DFT results

[DFT-r2SCAN] Ra2CaPtO6 (Fm-3m), N substituting for O, 1 in 24: lattice constant a = 8.473 Å, mean distance from the doped site to its nearest neighbour = 1.792 Å, change in volume per atom = 0.204 %
[DFT-HSE06] orthorhombic K2AuCoO4 (Amm2, no. 38): formation energy = -1.11 eV per atom
[MS0] ZrNi5As (P4/mmm), Sn substituting for As, 1 in 4: density of states within about 0.4 eV of the Fermi level = 0.417 states/eV per atom
[DFT-r2SCAN] (100) tetragonal CaRh2Si2 surface (I4/mmm, no. 139), film 8.1 angstroms in thickness: density of states within about 0.2 eV of the Fermi level = 0.400 states/eV per atom
[DFT-PBEsol] Mn2Ga5, (100) slab, approx. thickness 9 Å, Al instead of the outermost Ga: density of states within about 0.2 eV of the Fermi level = 0.508 states/eV per atom, spin polarisation near the Fermi level = -32.08 %, largest spin moment on one atom = 2.792 μB
[DFT-PBEsol] rhombohedral CaCu4P2 (R-3m, no. 166): density of states within about 0.4 eV of the Fermi level = 0.209 states/eV per atom
[optB88-vdW] (10-10) hexagonal NbNi2 surface (P6_3/mmc, no. 194), film 12.3 angstroms in thickness: work function = 4.12 eV
[r²SCAN+rVV10] Sc2FeAg (P4/mmm), neutral Ag interstitial, 32-atom cell: density of states within about 0.4 eV of the Fermi level = 0.455 states/eV per atom
[PET-OMat-S (machine-learned potential)] Ti3CrRu4 (P4/mmm), (110) surface, 6.4 Å film: surface energy = 2.44 J/m²
[rVV10] tetragonal Zr2GaSb3 (P-4m2, no. 115), tin-on-gallium substitution (Sn(Ga)), substituted fraction x = 1/4: density of states within about 0.4 eV of the Fermi level = 0.409 states/eV per atom
[DFT (LDA)] (100) orthorhombic NaCa3Bi2H surface (Immm, no. 71), film 11.5 angstroms in thickness: calculated band gap = 0.00 eV
[DFT-HSE06] (100) tetragonal NaLiSeO4 surface (I-4, no. 82), film 5.3 angstroms in thickness: mean distance to the nearest neighbour = 1.761 Å, distance between the film's outermost nuclei = 3.246 Å, shortest distance between two atoms = 1.632 Å
[r²SCAN+rVV10] monoclinic TiGeO4 (Cm, no. 8), neutral hydrogen interstitial (H(i)), relative to the pure elements, supercell of 36 atoms: formation energy = 0.23 eV
[DFT-r2SCAN] (110) cubic Ta2WMn surface (Fm-3m, no. 225), film 4.4 angstroms in thickness: work function = 4.53 eV
[DFT-r2SCAN] rhombohedral Ag3TaSSe3 (R3m, no. 160): hole mass (harmonic mean over directions) = 0.693 m_e, shear modulus (Hill average) = 10.20 GPa, Young's modulus (Hill average) = 26.55 GPa, elastic constant C11 = 34.10 GPa, elastic constant C12 = 13.42 GPa, elastic constant C13 = 18.18 GPa
[OFR2] tetragonal TiRh4Al5 (P4/mmm, no. 123): density of states within about 0.4 eV of the Fermi level = 0.376 states/eV per atom
[MACE-MPA-0 (machine-learned potential)] monoclinic SrCa3O12 (C2, no. 5): shear modulus (Hill average) = 26.84 GPa, Young's modulus (Hill average) = 71.61 GPa, highest zone-centre vibration of the computed cell = 865.9 cm⁻¹, energy of mixing from SrO3 and CaO3 in the Aea2 structure = 0.789 meV/atom, Poisson's ratio (Hill average) = 0.334, longitudinal speed of sound in a polycrystal = 5.829 km/s
[SevenNet-0 (machine-learned potential)] MgTi2Ga2 (P4/mbm), (100) surface, 6.9 Å film: surface energy = 1.58 J/m²
[DFT (LDA)] tetragonal Au2AgIn (I-4m2, no. 119): calculated band gap = 0.00 eV
[DFT-HSE06] (110) orthorhombic Mo2RhNi surface (Pmmm, no. 47), film 11.0 angstroms in thickness: work function = 4.92 eV
[DFT-PBEsol] rhombohedral SrRuIr2Ga4 (R-3m, no. 166), copper-on-ruthenium substitution (Cu(Ru)), substituted fraction x = 1/4: substitution energy = 0.38 eV
[HSE06+D3(BJ)] trigonal NbVI6 (P-31m, no. 162), neutral vanadium-on-iodine antisite defect, 24-atom host supercell (remark: doubtful): calculated widest gap near the Fermi level = 0.884 eV, calculated gap between filled and empty levels = 0.884 eV, net spin moment of the cell = 6 μB, largest spin moment on one atom = 2.602 μB
[mTASK] orthorhombic CsH2I (Pmmn, no. 59): median energy of the optical transitions = 12.15 eV
[MS1] tetragonal Ba5InSi2 (I4/mcm, no. 140): density of states within about 0.4 eV of the Fermi level = 0.807 states/eV per atom